Computed values

When the band of the Si-O stretch of OH bonded to Si (mixed with the bend of OH bonded to Si; motion of the slab's own bonds; 6 modes per cell) at the reacting site before the step La-O-H* + HfCl4 → La-O-HfCl3* + HCl (earlier: LaCp3 binds at O-H and loses Cp as CpH, then H2O replaces the grafted group's Cp with OH, releasing CpH (twice)) on hydroxylated α-cristobalite SiO2(101) (single silanols, 4.9 OH/nm²) (1.6 nm² surface cell) is calculated with rev-vdW-DF2 (remark: such values missed their lab check in r2SCAN+rVV10; other bonds also changed, which the equation doesn't show), the intensity-weighted harmonic frequency ΣI_iω_i/ΣI_i is 868 cm^-1.